{"formula": "F at an O vacancy near the interface of SiO2 with the polar faces of 4H-SiC", "case": "depth 3.1 Å in a-SiO2 from interface 1, on Si-face 4H-SiC (0001)", "xc": "r²SCAN", "remark": "one site in one model; not checked against measurements", "binding energy (positive if bound) relative to interstitial F 3.2 Å into the amorphous SiO2 (Fermi level at the VBM of 4H-SiC) [eV]": 5.26, "binding energy (positive if bound) relative to interstitial F 3.2 Å into the amorphous SiO2 (Fermi level at mid-gap of 4H-SiC) [eV]": 2.98, "binding energy (positive if bound) relative to interstitial F 3.2 Å into the amorphous SiO2 (Fermi level at the CBM of 4H-SiC) [eV]": 0.98}